Q: What does HSE06 hybrid DFT give for P on Si's site next to a vacancy of Si in 4H-SiC (P63mc) (remark: P_Si–v_Si can rearrange into a lower defect; another spin is within 0.1 eV)?
A: The net spin moment (charge 0) is 3 μB.

Task: estimate the HSE06 hybrid DFT result for C_{Al}-Hᵢ in alpha-Al₂O₃ (R-3c, #167) (remark: the host may rearrange around C_Al–H_i(-3)).
Answer: net spin moment (charge -3) 1 μB

Task: estimate the HSE06 hybrid DFT result for W_{Hf}-Zr_{Hf} in monoclinic HfO₂ (remark: some electrons of W_Hf–Zr_Hf(-3) may be the host's own).
Answer: net spin moment (charge -3) 1 μB

Q: What does HSE06 hybrid DFT give for F_{O}-Ga_{Zr} in baddeleyite (ZrO₂) (remark: the host may rearrange around F_O–Ga_Zr(+2))?
A: The net spin moment (charge +2) is 2 μB.

Task: estimate the HSE06 hybrid DFT result for Si vacancy in alpha-quartz SiO2 (P3221) (remark: v_Si(-3) may not be converged).
Answer: net spin moment (charge -3) 1 μB

Q: What does HSE06 hybrid DFT give for Ge on Si's site next to Pt on Si's site in diamond cubic Si (Fd-3m) (remark: another spin is within 0.1 eV)?
A: The net spin moment (charge 0) is 0 μB and the net spin moment (charge -1) is 3 μB.

Q: What does HSE06 hybrid DFT give for As_{N}-Zn_{Ga} in GaN (remark: As_N–Zn_Ga can rearrange into a lower defect; another spin is within 0.1 eV)?
A: The net spin moment (charge +1) is 0 μB.

Task: estimate the HSE06 hybrid DFT result for S_{O}-Znᵢ in ZnO.
Answer: net spin moment (charge +2) 0 μB